PET-OMAD-S (machine-learned potential) run on NbS (P3m1), Hf substituting for Nb, 1 in 18 finished: ΔE_sub = -0.97 eV
HISS+SOC run on IrPt(100) slab (P4/nmm, no. 129), 8.2-Å-thick slab finished: computed electronic band gap = 0.00 eV